Within r2SCAN+rVV10, one In adatom on bare α-quartz SiO2(0001) with a siloxane-closed (Si–O–Si) termination (remark: this method missed its lab check on metal adatoms) is found to have an Eb of the adatom relative to the free atom (negative = bound) of -0.289 eV. A surface O atom (bonded to 2 Hf, and to Ga of the adsorbate; 0.3 Å below the adsorbate-free surface's top heavy atom) beside intact adsorbed GaMe3 on clean monoclinic HfO2(001) surface (at a coverage of 0.95/nm²) was studied in r2SCAN ΔSCF on r2SCAN+rVV10 geometries (remark: its lab check passed, but had no case like this; the surface is metastable, as it has a lower form), where its O 1s binding energy (referenced to the vacuum level of the adsorbate-free surface, calibrated to one measured line) equals 535.55 eV, its oxygen 1s core-electron binding energy shift (ΔCEBE) from the same level in the substrate equals -0.50 eV, its initial-state part of BE(O 1s) − BE(substrate O 1s) equals -0.43 eV and its O 1s final-state shift vs. the substrate line equals -0.07 eV.